Calculated properties

Q: What does GGA-PBEsol give for NbW (Cmmm)?
A: The average DOS within approximately ±0.4 eV of the Fermi level is 0.695 states/eV per atom.

Task: estimate the GGA-PBE result for Co₂Ni₂Cu₄Al₇ (P3m1) (-3.6% biaxial strain in the (0001) plane, other dimensions held).
Answer: average DOS within approximately ±0.4 eV of the Fermi level 0.658 states/eV per atom, spin polarization around the Fermi energy -45.46 %, highest spin moment of any atom 1.327 μ_B and avg. in-plane stress (+ = tension) -12.96 GPa